* reactant-side complex (gas-phase addition, MoO2F2 + HCHO → Mo(HCOO)(OH)F2), singlet state: PW6B95-D3(BJ)//ωB97X-D3(BJ) (remark: not checked against measurements) enthalpy change from the free reactants at 298 K -40.1 kJ mol⁻¹
* precursor complex for gas-phase conversion of SiCl(CH3)3 and Si(O)(OSiH3)3 into SiCl(CH2)(CH3)2 and Si(OH)(OSiH3)3, doublet; second reactant: a molecular model of a non-bridging oxygen, which is an Si-O radical; surface modeled: silica: ωB97M-V//ωB97X-D3(BJ) (remark: not checked against measurements) enthalpy change from the free reactants at 298 K -29.0 kJ mol⁻¹
* product complex of the gas-phase protolysis Cu(iPr-amd) + HI → CuI + HiPr-amd, singlet; HiPr-amd: N,N'-diisopropylacetamidine, iPr-amd: N,N'-diisopropylacetamidinate: ωB97M-V//ωB97X-D3(BJ) (remark: not checked against measurements) enthalpy change from the free reactants at 298 K -302.2 kJ mol⁻¹
* reactant complex of the gas-phase reaction HfCp2Cl2 + HOSiH2OSiH2OH → Hf(OSiH2OSiH2OH)CpCl2 + CpH, singlet; path: direct proton transfer from the second OH; second reactant: a molecular model of a pair of neighbouring silanols; surface modeled: silica: PW6B95-D3(BJ)//ωB97X-D3(BJ) (remark: not checked against measurements) enthalpy change from the free reactants at 298 K -47.4 kJ mol⁻¹
* pre-reactive complex for gas-phase ligand exchange between BBr3 and SiH3N(CH3)2 to form BBr2N(CH3)2 and SiH3Br, singlet state: ωB97M-V//ωB97X-D3(BJ) (remark: not checked against measurements) enthalpy change from the free reactants at 298 K -116.9 kJ mol⁻¹
* the reactant complex of the gas-phase ligand exchange WO2Cl2 + SiH3N(CH3)2 → WO2(N(CH3)2)Cl + SiH3Cl, singlet: PBE0-D3(BJ)//ωB97X-D3(BJ) (remark: not checked against measurements) enthalpy change from the free reactants at 298 K -69.6 kJ mol⁻¹
* reactant complex of the gas-phase reaction HfCpCl3 + SiF(OSiH3)3 → HfCpCl2F + SiCl(OSiH3)3, singlet; second reactant: a molecular model of a fluoride; surface modeled: silica: PW6B95-D3(BJ)//ωB97X-D3(BJ) (remark: not checked against measurements) enthalpy change from the free reactants at 298 K -38.6 kJ mol⁻¹
* product complex of the gas-phase protolysis Rh(acac)3 + HI → Rh(acac)2I + Hacac, singlet; Hacac: acetylacetone (enol), acac: acetylacetonate: ωB97M-V//ωB97X-D3(BJ) (remark: not checked against measurements) enthalpy change from the free reactants at 298 K -58.6 kJ mol⁻¹
* product complex of the gas-phase protolysis Rh(CH2CHCH2)3 + CH3CH(CH3)OH → Rh(CH3CH(CH3)O)(CH2CHCH2)2 + CH3CHCH2, singlet state: r2SCAN-D4//ωB97X-D3(BJ) (remark: not checked against measurements) enthalpy change from the free reactants at 298 K 5.5 kJ mol⁻¹
* intermediate of the gas-phase ligand exchange Ru(CH3)Cp(CO)2 + AlH3 → RuH(CH3)(CO)2 + AlH2Cp, singlet, with both the reactant and the product bonds: PBE0-D3(BJ)//ωB97X-D3(BJ) (remark: not checked against measurements) enthalpy change from the free reactants at 298 K -77.0 kJ mol⁻¹
* complex of RuCl3 with SiH3Cl produced in the gas-phase abstraction reaction between RuCl4 and SiH3, calculated as a doublet: r2SCAN-D4//ωB97X-D3(BJ) (remark: not checked against measurements; a ground state's spin is unsure) enthalpy change from the free reactants at 298 K -266.5 kJ mol⁻¹
* the reactant complex of the gas-phase ligand exchange AlCl3 + SiH(CH3)3 → AlHCl2 + SiCl(CH3)3, singlet: r2SCAN-D4//ωB97X-D3(BJ) (remark: not checked against measurements) enthalpy change from the free reactants at 298 K -61.6 kJ mol⁻¹
* gas-phase adduct of CuCl with HI preceding protonolysis to CuI and HCl, singlet state: PW6B95-D3(BJ)//ωB97X-D3(BJ) (remark: not checked against measurements) enthalpy change from the free reactants at 298 K -91.9 kJ mol⁻¹
* intermediate of the gas-phase ligand exchange TiCpCl3 + AlH3 → TiHCpCl2 + AlH2Cl, singlet, with both the reactant and the product bonds: PBE0-D3(BJ)//ωB97X-D3(BJ) (remark: not checked against measurements) enthalpy change from the free reactants at 298 K -96.4 kJ mol⁻¹
* product-side complex on the gas-phase ligand-exchange pathway from ZrF4 + Al(CH3)3 to Zr(CH3)F3 + Al(CH3)2F, singlet state: ωB97M-V//ωB97X-D3(BJ) (remark: not checked against measurements) enthalpy change from the free reactants at 298 K -130.1 kJ mol⁻¹
* product-side complex on the gas-phase ligand-exchange pathway from TaCl5 + Al(CH3)3 to Ta(CH3)Cl4 + Al(CH3)2Cl, singlet state: PW6B95-D3(BJ)//ωB97X-D3(BJ) (remark: not checked against measurements) enthalpy change from the free reactants at 298 K -121.2 kJ mol⁻¹
* the product complex of the gas-phase reaction Si(CH3)3(NHSi(CH3)3) + HOSiH2OSiH2OH → Si(CH3)3(OSiH2OSiH2OH) + Si(CH3)3(NH2), singlet; second reactant: a molecular model of a pair of neighbouring silanols; surface modeled: silica: ωB97M-V//ωB97X-D3(BJ) (remark: not checked against measurements) enthalpy change from the free reactants at 298 K -102.2 kJ mol⁻¹
* intermediate in the gas-phase exchange of ligands between MoF6 and Al(CH3)2Cl to give MoClF5 and Al(CH3)2F, singlet, with both the reactant and the product bonds: r2SCAN-D4//ωB97X-D3(BJ) (remark: not checked against measurements) enthalpy change from the free reactants at 298 K -38.7 kJ mol⁻¹
* product-side complex on the gas-phase ligand-exchange pathway from Pt(CH2CHCH2)2 + Al(CH3)3 to Pt(CH2CHCH2)(CH3) + Al(CH2CHCH2)(CH3)2, singlet state: PW6B95-D3(BJ)//ωB97X-D3(BJ) (remark: not checked against measurements) enthalpy change from the free reactants at 298 K -58.5 kJ mol⁻¹
* product-side complex on the gas-phase ligand-exchange pathway from Nb(CH3)3Cl2 + AlCl3 to Nb(CH3)2Cl3 + Al(CH3)Cl2, singlet state: r2SCAN-D4//ωB97X-D3(BJ) (remark: not checked against measurements) enthalpy change from the free reactants at 298 K -62.4 kJ mol⁻¹
* reactant complex of the gas-phase abstraction Ni(acac)2 + OH → Ni(CH3C(O)CHC(CH2)O)(acac) + H2O, quartet; acac: acetylacetonate: PBE0-D3(BJ)//ωB97X-D3(BJ) (remark: not checked against measurements; a ground state's spin is unsure) enthalpy change from the free reactants at 298 K -92.4 kJ mol⁻¹
* product-side complex on the gas-phase ligand-exchange pathway from GaF3 + Si2H6 to GaHF2 + SiH3SiH2F, singlet state: r2SCAN-D4//ωB97X-D3(BJ) (remark: not checked against measurements) enthalpy change from the free reactants at 298 K -120.4 kJ mol⁻¹
* intermediate of the gas-phase reaction Al(CH3CH(CH3)O)(CH3)2 + Si(NH2)4 → Al(CH3)2(NH2) + Si(NH2)3(OCH(CH3)2), singlet, with both the old and the new bonds; second reactant: a molecular model of an amino group; surface modeled: silicon nitride: PW6B95-D3(BJ)//ωB97X-D3(BJ) (remark: not checked against measurements) enthalpy change from the free reactants at 298 K -89.5 kJ mol⁻¹
* the reactant complex of the gas-phase protolysis InF3 + HI → InF2I + HF, singlet: PW6B95-D3(BJ)//ωB97X-D3(BJ) (remark: not checked against measurements) enthalpy change from the free reactants at 298 K -48.2 kJ mol⁻¹
* product complex of the gas-phase silylation Nb((CH3)3CN)(N(CH3)2)3 + Si2H6 → Nb((CH3)3CN)(N(CH3)2)2(SiH3) + SiH3N(CH3)2, singlet state: r2SCAN-D4//ωB97X-D3(BJ) (remark: not checked against measurements) enthalpy change from the free reactants at 298 K 6.8 kJ mol⁻¹
* reactant complex for the gas-phase reaction of Si(OCH3)3(CH2CH2CH3) with Si(OH)(CH3)(OSiH3)2 to give Si(CH3)(OSiH3)2(OSi(OCH3)2(CH2CH2CH3)) and CH3OH, singlet; second reactant: a molecular model of a silanol beside a methyl; surface modeled: a low-k organosilicate: ωB97M-V//ωB97X-D3(BJ) (remark: not checked against measurements) enthalpy change from the free reactants at 298 K -49.5 kJ mol⁻¹
* reactant complex of the gas-phase reaction CH3C(O)OH + SiF(OSiH3)3 → HF + Si(OSiH3)3(OC(O)(CH3)), singlet; second reactant: a molecular model of a fluoride; surface modeled: silica: r2SCAN-D4//ωB97X-D3(BJ) (remark: not checked against measurements) enthalpy change from the free reactants at 298 K -39.2 kJ mol⁻¹
* intermediate of the gas-phase reaction MoOF4 + Si(NH2)3 → MoF4 + Si(O)(NH2)3, doublet, with both the old and the new bonds; second reactant: a molecular model of a K centre, which is a threefold Si with an unpaired electron; surface modeled: silicon nitride: PBE0-D3(BJ)//ωB97X-D3(BJ) (remark: not checked against measurements) enthalpy change from the free reactants at 298 K -288.1 kJ mol⁻¹
* product complex of the gas-phase silylation Nb((CH3)3CN)(N(CH3)2)3 + SiH4 → Nb((CH3)3CN)(N(CH3)2)2(SiH3) + HN(CH3)2, singlet state: ωB97M-V//ωB97X-D3(BJ) (remark: not checked against measurements) enthalpy change from the free reactants at 298 K 9.2 kJ mol⁻¹
* the reactant complex of the gas-phase protolysis MoOCl4 + CH3OH → MoO(CH3O)Cl3 + HCl, singlet: PW6B95-D3(BJ)//ωB97X-D3(BJ) (remark: not checked against measurements) enthalpy change from the free reactants at 298 K -63.0 kJ mol⁻¹
* reactant complex of the gas-phase abstraction Ir(MeCp)(chd) + CH3 → Ir(cyclo[C(CH2)CHCHCHCH])(chd) + CH4, doublet; chd: 1,3-cyclohexadiene: r2SCAN-D4//ωB97X-D3(BJ) (remark: not checked against measurements) enthalpy change from the free reactants at 298 K -2.0 kJ mol⁻¹
* the product complex of the gas-phase ligand exchange Mo(CH2CHCH2)Cp(CO)2 + AlH3 → MoHCp(CO)2 + AlH2(CH2CHCH2), singlet: PW6B95-D3(BJ)//ωB97X-D3(BJ) (remark: not checked against measurements) enthalpy change from the free reactants at 298 K -110.0 kJ mol⁻¹